Calculated properties

DFT-r2SCAN predicts that Ag₅Au₂Sn [Pbam, no. 55] has a Sn 5p orbital occupancy per atom of 3.1 and a mean energy of the filled tin 5p states measured from the Fermi level of -3.75 eV.

r2SCAN+rVV10 gives Cu₂ZnNiTe₄ [I4̄2m, no. 121] a Cu 3d orbital occupancy per atom of 9.7, a mean energy of the filled copper 3d states measured from the Fermi level of -2.67 eV, a Zn 3d orbital occupancy per atom of 10, a mean energy of the filled zinc 3d states measured from the Fermi level of -7.08 eV, a Ni 3d orbital occupancy per atom of 8.8 and a mean energy of the filled nickel 3d states measured from the Fermi level of -2.03 eV.

r2SCAN+rVV10 gives Ba2CdPaS5 [Cmc21] a Ba 5p orbital occupancy per atom of 6.0, a VBM-referenced center of mass of the occupied Ba 5p partial DOS of -13.42 eV, a Cd 4d orbital occupancy per atom of 10, a VBM-referenced center of mass of the occupied Cd 4d partial DOS of -9.17 eV, a Pa 6d orbital occupancy per atom of 2.4 and a Pa 5f orbital occupancy per atom of 1.8.

DFT-r2SCAN predicts that Ce2Co4GeP3 [P-4m2] has a Ce 5d orbital occupancy per atom of 2.6, a Ce 4f orbital occupancy per atom of 1.1, a mean energy of the filled cerium 4f states measured from the Fermi level of -0.81 eV, a Co 3d orbital occupancy per atom of 7.9, a mean energy of the filled cobalt 3d states measured from the Fermi level of -1.87 eV and a Ge 4s orbital occupancy per atom of 1.3.

DFT-r2SCAN predicts that ZrTiPdAg [P4mm, no. 99] has an Ag 4d orbital occupancy per atom of 9.7 and a mean energy of the filled silver 4d states measured from the Fermi level of -5.29 eV.

DFT-r2SCAN predicts that Ba₅Au₂Ga [I4/mcm, no. 140] has a Ba 5p orbital occupancy per atom of 6.0, a mean energy of the filled barium 5p states measured from the Fermi level of -14.47 eV, an Au 5d orbital occupancy per atom of 9.8, a mean energy of the filled gold 5d states measured from the Fermi level of -4.73 eV, a Ga 4s orbital occupancy per atom of 1.7 and a mean energy of the filled gallium 4s states measured from the Fermi level of -5.41 eV.

DFT-r2SCAN predicts that Gd₂Ru₃Ge₅ [Ibam, no. 72] has a Ge 4s orbital occupancy per atom of 1.3, a mean energy of the filled germanium 4s states measured from the Fermi level of -9.17 eV, a Ge 4p orbital occupancy per atom of 2.7 and a mean energy of the filled germanium 4p states measured from the Fermi level of -3.66 eV.

DFT-r2SCAN gives La₂Ir₃PdGa₄ [P4̄m2, no. 115] a Pd 4d orbital occupancy per atom of 9.2, a mean energy of the filled palladium 4d states measured from the Fermi level of -3.68 eV, a Ga 4s orbital occupancy per atom of 1.1, a mean energy of the filled gallium 4s states measured from the Fermi level of -7.00 eV, a Ga 4p orbital occupancy per atom of 2.0 and a mean energy of the filled gallium 4p states measured from the Fermi level of -3.32 eV.

r2SCAN+U predicts that FeSbO₄ [I4̄m2, no. 119] has an O 2p orbital occupancy per atom of 5.1 and a VBM-referenced center of mass of the occupied O 2p partial DOS of -2.43 eV.

DFT-r2SCAN predicts that TlTm(SO₄)₂ [C2/m, no. 12] has a Tl 6s orbital occupancy per atom of 2.0, a VBM-referenced center of mass of the occupied Tl 6s partial DOS of -1.70 eV, a Tl 6p orbital occupancy per atom of 0.4, a VBM-referenced center of mass of the occupied Tl 6p partial DOS of -3.19 eV, a Tm 5d orbital occupancy per atom of 1.2 and a VBM-referenced center of mass of the occupied Tm 5d partial DOS of -4.23 eV.

r2SCAN+rVV10 gives C₄H₅F₂NO₂ [P2₁/c, no. 14] a N 2p orbital occupancy per atom of 3.8, a VBM-referenced center of mass of the occupied N 2p partial DOS of -4.62 eV, a F 2p orbital occupancy per atom of 5.3 and a VBM-referenced center of mass of the occupied F 2p partial DOS of -4.93 eV.

r2SCAN+rVV10 predicts that C₈H₆ClNO₂ [P2₁2₁2₁, no. 19] has a N 2p orbital occupancy per atom of 3.7, a VBM-referenced center of mass of the occupied N 2p partial DOS of -6.62 eV, a Cl 3p orbital occupancy per atom of 5.1 and a VBM-referenced center of mass of the occupied Cl 3p partial DOS of -3.40 eV.

r2SCAN+U predicts that TiV₃O₉ [Cc, no. 9] has a Ti 3d orbital occupancy per atom of 1.8, a VBM-referenced center of mass of the occupied Ti 3d partial DOS of -5.29 eV, a V 3d orbital occupancy per atom of 2.9, a VBM-referenced center of mass of the occupied V 3d partial DOS of -5.16 eV, an O 2p orbital occupancy per atom of 4.8 and a VBM-referenced center of mass of the occupied O 2p partial DOS of -4.38 eV.

DFT-r2SCAN predicts that BaCePt2As2 [P-3m1] has a Pt 5d orbital occupancy per atom of 9.1, a mean energy of the filled platinum 5d states measured from the Fermi level of -3.17 eV, an As 4s orbital occupancy per atom of 1.6, a mean energy of the filled arsenic 4s states measured from the Fermi level of -11.11 eV, an As 4p orbital occupancy per atom of 3.9 and a mean energy of the filled arsenic 4p states measured from the Fermi level of -3.08 eV.

r2SCAN+rVV10 predicts that C₁₅H₁₃ClN₄O₂ [P1̄, no. 2] has a N 2p orbital occupancy per atom of 3.6, a VBM-referenced center of mass of the occupied N 2p partial DOS of -4.45 eV, a Cl 3p orbital occupancy per atom of 5.1 and a VBM-referenced center of mass of the occupied Cl 3p partial DOS of -3.16 eV.

r2SCAN+rVV10 predicts that Zr3TeI7 [P3m1] has an I 5p orbital occupancy per atom of 5.2 and a VBM-referenced center of mass of the occupied I 5p partial DOS of -3.17 eV.

r2SCAN+rVV10 gives TaOI₂ [C2/m, no. 12] a Ta 5d orbital occupancy per atom of 3.1, a VBM-referenced center of mass of the occupied Ta 5d partial DOS of -3.06 eV, an O 2p orbital occupancy per atom of 4.8, a VBM-referenced center of mass of the occupied O 2p partial DOS of -4.33 eV, an I 5p orbital occupancy per atom of 5.1 and a VBM-referenced center of mass of the occupied I 5p partial DOS of -2.77 eV.

r2SCAN+U predicts that CrSO₄ [Cmcm, no. 63] has a Cr 3d orbital occupancy per atom of 4.3, a VBM-referenced center of mass of the occupied Cr 3d partial DOS of -1.93 eV, a S 3p orbital occupancy per atom of 1.2, a VBM-referenced center of mass of the occupied S 3p partial DOS of -9.32 eV, an O 2p orbital occupancy per atom of 4.7 and a VBM-referenced center of mass of the occupied O 2p partial DOS of -5.87 eV.

DFT-r2SCAN gives Hf₃B₃C [Cmcm, no. 63] a Hf 5d orbital occupancy per atom of 2.9, a B 2p orbital occupancy per atom of 2.5, a C 2p orbital occupancy per atom of 3.4 and a mean energy of the filled carbon 2p states measured from the Fermi level of -3.15 eV.

DFT-r2SCAN predicts that PdAu₈Sn₂ [Immm, no. 71] has a Pd 4d orbital occupancy per atom of 9.5, a mean energy of the filled palladium 4d states measured from the Fermi level of -2.20 eV, an Au 5d orbital occupancy per atom of 9.7, a mean energy of the filled gold 5d states measured from the Fermi level of -4.52 eV, a Sn 5s orbital occupancy per atom of 1.7 and a mean energy of the filled tin 5s states measured from the Fermi level of -7.18 eV.

DFT-r2SCAN gives Y₂Ru₂Si₂C [C2/m, no. 12] an Y 4d orbital occupancy per atom of 2.1, a mean energy of the filled yttrium 4d states measured from the Fermi level of -2.77 eV, a Ru 4d orbital occupancy per atom of 7.3, a mean energy of the filled ruthenium 4d states measured from the Fermi level of -3.32 eV, a Si 3p orbital occupancy per atom of 2.8 and a mean energy of the filled silicon 3p states measured from the Fermi level of -3.48 eV.

r2SCAN+rVV10 gives Rb₂CdInBr₅ [Cmc2₁, no. 36] an In 5p orbital occupancy per atom of 0.9, a Br 4p orbital occupancy per atom of 5.6 and a VBM-referenced center of mass of the occupied Br 4p partial DOS of -2.36 eV.

r2SCAN+rVV10 predicts that Cs₃RbZn₂Cl₈ [P3̄m1, no. 164] has a Cl 3p orbital occupancy per atom of 5.7 and a VBM-referenced center of mass of the occupied Cl 3p partial DOS of -0.99 eV.

r2SCAN+rVV10 gives PoO(OH)₂ [P2₁2₁2₁, no. 19] a Po 6p orbital occupancy per atom of 1.7, a VBM-referenced center of mass of the occupied Po 6p partial DOS of -4.39 eV, an O 2p orbital occupancy per atom of 5.0, a VBM-referenced center of mass of the occupied O 2p partial DOS of -2.70 eV, a H 1s orbital occupancy per atom of 0.3 and a VBM-referenced center of mass of the occupied H 1s partial DOS of -5.86 eV.